{"formula": "CHCCHCC_ads on molybdenum (110)", "xc": "rev-vdW-DF2", "shortest bond from adsorbate C to surface Mo [Å]": 2.10, "longest C-C bond length within the adsorbate [Å]": 1.47, "C-H bond length within the adsorbate [Å]": 1.10}